r²SCAN gives the barium copper gallium selenide BaCu2GaSe4 [I-42m] a Ba 5d partial density of states at the Fermi level per eV per Ba atom of 0.10, a Cu 3d partial density of states at the Fermi level per eV per Cu atom of 0.70, a Ga 4s partial density of states at the Fermi level per eV per Ga atom of 0.005, a Ga 4p partial density of states at the Fermi level per eV per Ga atom of 0.069 and a Se 4p partial density of states at the Fermi level per eV per Se atom of 0.54.

r²SCAN predicts that intermetallic CaPdCd2 [Pnma] has a Ca 3d partial density of states at the Fermi level per eV per Ca atom of 0.50, a Pd 4d partial density of states at the Fermi level per eV per Pd atom of 0.15 and a Cd 4d partial density of states at the Fermi level per eV per Cd atom of 0.007.

r²SCAN gives the yttrium gold oxide Y2AuO4 [I4/mmm] an Y 4d partial density of states at the Fermi level per eV per Y atom of 0.003, an Au 5d partial density of states at the Fermi level per eV per Au atom of 0.18 and an O 2p partial density of states at the Fermi level per eV per O atom of 0.033.

r²SCAN predicts that Y5GeS4 [I4/m] has an Y 4d partial density of states at the Fermi level per eV per Y atom of 0.56, a Ge 4s partial density of states at the Fermi level per eV per Ge atom of 0.005, a Ge 4p partial density of states at the Fermi level per eV per Ge atom of 0.16 and a S 3p partial density of states at the Fermi level per eV per S atom of 0.064.

r²SCAN predicts that LaRhPdSnAs [P4/nmm] has an As 4s partial density of states at the Fermi level per eV per As atom of 0.055 and an As 4p partial density of states at the Fermi level per eV per As atom of 0.19.

r²SCAN gives intermetallic BaCa2Mg2Sn2 [R-3m] a Ba 5d partial density of states at the Fermi level per eV per Ba atom of 0.53, a Ca 3d partial density of states at the Fermi level per eV per Ca atom of 0.15, a Sn 5s partial density of states at the Fermi level per eV per Sn atom of 0.012 and a Sn 5p partial density of states at the Fermi level per eV per Sn atom of 0.11.

r²SCAN gives the lanthanum yttrium rhodium germanide LaYRh4Ge4 [P4/mmm] a La 5d partial density of states at the Fermi level per eV per La atom of 0.70, a La 4f partial density of states at the Fermi level per eV per La atom of 0.078, an Y 4d partial density of states at the Fermi level per eV per Y atom of 0.68, a Rh 4d partial density of states at the Fermi level per eV per Rh atom of 0.52, a Ge 4s partial density of states at the Fermi level per eV per Ge atom of 0.028 and a Ge 4p partial density of states at the Fermi level per eV per Ge atom of 0.27.

r²SCAN predicts that Y3Mg4Ni4 [Immm] has an Y 4d partial density of states at the Fermi level per eV per Y atom of 0.92 and a Ni 3d partial density of states at the Fermi level per eV per Ni atom of 0.38.

r²SCAN predicts that the yttrium cobalt indium carbide Y2CoInC [P4/mmm] has an Y 4d partial density of states at the Fermi level per eV per Y atom of 0.61, a Co 3d partial density of states at the Fermi level per eV per Co atom of 0.69, an In 5s partial density of states at the Fermi level per eV per In atom of 0.035, an In 5p partial density of states at the Fermi level per eV per In atom of 0.33 and a C 2p partial density of states at the Fermi level per eV per C atom of 0.15.

r²SCAN gives intermetallic NbNi2Pt2 [C2/c] a Nb 4d partial density of states at the Fermi level per eV per Nb atom of 0.78, a Ni 3d partial density of states at the Fermi level per eV per Ni atom of 0.91 and a Pt 5d partial density of states at the Fermi level per eV per Pt atom of 0.49.

r²SCAN gives intermetallic Nb5RuIr4 [P4/mmm] a Nb 4d partial density of states at the Fermi level per eV per Nb atom of 0.96, a Ru 4d partial density of states at the Fermi level per eV per Ru atom of 0.99 and an Ir 5d partial density of states at the Fermi level per eV per Ir atom of 0.42.

r²SCAN gives the calcium ruthenium rhodium silicide Ca2RuRh3Si4 [P-4m2] a Ca 3d partial density of states at the Fermi level per eV per Ca atom of 0.27, a Ru 4d partial density of states at the Fermi level per eV per Ru atom of 0.52, a Rh 4d partial density of states at the Fermi level per eV per Rh atom of 0.26 and a Si 3p partial density of states at the Fermi level per eV per Si atom of 0.23.